Compound & Symmetry & System & Theory & Result \\
\hline
vanadium ruthenium nitride (VRuN) & I$\bar{4}$m2, No. 119 & - & r2SCAN meta-GGA & density of states within about 0.2 eV of the Fermi level 0.796 states/eV per atom \\
1T-CrTe$_2$ & - & two-dimensional structure, 2 ML & revPBE & density of states within about 0.2 eV of the Fermi level 0.576 states/eV per atom; spin polarisation near the Fermi level 47.95 %; largest spin moment on one atom 2.718 μB \\
Fe2P-type Pt2Ge & P-62m & (10-10) surface, 5.9 Å film & DFT (PBE) & density of states within about 0.2 eV of the Fermi level 0.482 states/eV per atom \\
IrPtGe2 & Pmn21 & - & PBEsol+SOC & density of states within about 0.2 eV of the Fermi level 0.162 states/eV per atom \\